When the conversion of one adsorbed N2H4 to 2 adsorbed NH2 species on the iridium (111) surface precovered by CH2CHCH2 at an areal density of 2.9 per nm² (1.03 nm² of surface per periodic cell) is calculated with optB88-vdW//rev-vdW-DF2 (remark: the same calculation in rev-vdW-DF2 missed its lab check on clean surfaces' barriers; the layer rearranges into a higher form than its reference, and a lower one may exist), the transition-state energy relative to the adsorbed reactant is 0.24 eV, the ETS − E(separately adsorbed products) is 1.49 eV and the transition-state destabilization relative to the clean surface, both energies referenced to the gas (positive = less stable) is 0.63 eV.

We ran RPBE//rev-vdW-DF2 on the reaction MoCp2Cl2* → MoCp2Cl* + Cl* on Mo(110) (remark: it probably has a faster way to split; further bonds break past the saddle) and found that its transition-state energy relative to the adsorbed reactant is 0.29 eV and its ETS − E(gas-phase reactant) is -0.64 eV.

When CH3CHCH* → CH2CHCH* + H* on Rh(100) is calculated with r2SCAN+rVV10//rev-vdW-DF2 (remark: the same calculation in rev-vdW-DF2 missed its lab check), the transition-state energy relative to the adsorbed reactant is 0.24 eV.

We ran optB88-vdW//rev-vdW-DF2 on the reaction H2* → 2 H* on Ru(10-15) precovered with 1.8 dmpd per nm² (1.69 nm² cell, dmpd: 2,4-dimethylpentadienyl) (remark: the same calculation in rev-vdW-DF2 missed its lab check on clean surfaces' barriers; an adsorbed state may be short-lived; it may split as it lands) and found that its transition-state energy relative to the adsorbed reactant is 0.01 eV.